At the r2SCAN+U and HSE06 level, Ba3CoSb2O9 in P63/mmc, No. 194 shows a highest longitudinal-optic (LO) polar mode frequency of 736 cm⁻¹.
According to HSE06 with spin–orbit coupling, holes in C14H8Li2O4 in P21/c (remark: The holes are so heavy that they may hop rather than move in bands, which the calculation assumes) has a S (300 K, doping 1e+18 cm⁻³) of 702 uV/K, a S (300 K, doping 1e+19 cm⁻³) of 504 uV/K, a S (300 K, doping 1e+20 cm⁻³) of 306 uV/K and a S (300 K, doping 1e+21 cm⁻³) of 115 uV/K.